Calculated properties

Formula	Case	Method	Remark	Result
InGaZnO4 in the amorphous state	O atom (bonded to 1 In and 1 Ga at 1.79 to 2.02 Å), non-defective cell, melt-quench realization 8	LAK on r²SCAN geometries	such values missed their lab check; a learned potential made the glass	quadrupole coupling C_Q of ¹⁷O -5.63 MHz
amorphous SiO2 surface bearing 4.1 OH groups per nm²	tricarbonyl(1,3-cyclohexadiene)ruthenium adsorbed on a full inhibitor layer of trimethoxy(propyl)silane (bound by Si(nPr)(OMe)3 + H* → SiC5H13O2* + CH4O; 2.8 per nm²), less one molecule per cell,, 1.45 nm² supercell, gas pressure 10 Pa	transition-state theory on optB88-vdW//r²SCAN+rVV10	not checked against measurements; one patch of a glass that a learned potential made; the slab has a lower form; with estimated vibrations	log10 of the equilibrium fractional coverage by the intact molecule, ignoring reactions (250 °C) -5.6